Calculated properties

Compound & System & Method & Remark & Result \\
\hline
Si(100)-(2×1), with one Cl on each dimer atom & etch step (*Si)2(*SiCl)SiCl + Cl(g) → (*Si)(*SiCl)SiCl2 + *Si• (Cl• breaking the Si-Si back bond; biaxially strained by +2%), 1.23 nm² cell & HSE06-D3(BJ)//r²SCAN+rVV10 with a CCSD(T) cluster correction & this method missed its lab check on barriers; a barrierless path may exist; semilocal DFT tends to lower or remove radicals' barriers; the saddle may be that of another motion; without the halogen atom's spin-orbit coupling & ΔE$_{TS}$ (relative to the separated reactants) 0.02 eV \\
a-GeS$_2$ & reaction Ge-S + H2 → Ge-H + H-S of one molecule with one Ge-S bond, breaking one 2.25 Å bond, chosen for its low saddle-point energy, between an attacked Ge with 4 S ligands and a leaving S linking 2 Ge at an angle of 104° & r²SCAN+rVV10 & barely checked against measurements; a learned potential made the glass; other bonds change too; probably about 0.2 eV too low, to judge by coupled cluster on molecules; the highest of 2 saddles; includes a lasting rearrangement of the glass; a higher saddle may lie on the way & reaction barrier measured from the free molecule and the empty glass 0.64 eV \\
OH-terminated SiO$_2$(101) (α-cristobalite, single silanols, 4.9 OH nm⁻²) & etch step (*CH2)SiF3 + HF(g) + NH3(g) → *CH3 + NH3(g) + SiF4(g) (HF breaking the last Si-C back bond, with NH3 as the proton's relay), in-plane cell area of 1.63 nm² & r²SCAN+rVV10 & this method missed its lab check on barriers; a barrierless path may exist; a higher saddle may lie on the way; the saddle covers only a later part of the step & ΔE$_{TS}$ vs. isolated reactants -0.23 eV \\